Task: estimate the ωB97M-V//ωB97X-D3(BJ) result for gaseous Cu(CNMe) (name: (methyl isocyanide)copper).
Answer: Cu 4s share of the orbital emptied by vertical ionization 73 %, C 2s share of the orbital emptied by vertical ionization 9 %, share of the orbital emptied by vertical ionization that lies outside the free atoms' occupied shells 15 % and root-mean-square radius of the orbital emptied by vertical ionization 1.8 Å

Q: What does GGA-PBEsol give for Sc in place of an interfacial Al atom in the Al₃Sc(111)/Ru(0001) coincidence cell (1 antisite/0.87 nm², supercell matching 3:13 surface cells, rotation θ = 16.1°, ε(Ru) = 2.7%, 2.7%) (remark: the same calculation in r2SCAN missed its lab check; an idealized interface, with no sites tried inside the Ru; the conductor would break within itself first)?
A: The Rice-Wang change in the work of separation per antisite atom (negative if embrittling) (antisite atom on the Ru fracture surface) is -0.28 eV.